DFT results

When a Br-on-O substitution (BrO) in Al2MgO4 spinel is calculated with DD-RSH-CAM (remark: this charge state isn't settled), the nearest-neighbour distance dNN of Br (neighbour: O), charge +3 is 2.52 Å, the bromine displacement from the lattice site in the +3 charge state is 0.79 Å, the nearest-neighbour distance dNN of Br (neighbour: Al), charge +1 is 2.39 Å, the bromine displacement from the lattice site in the +1 charge state is 0.53 Å, the nearest-neighbour distance dNN of Br (neighbour: Al), charge -1 is 2.45 Å and the bromine displacement from the lattice site in the -1 charge state is 0.40 Å.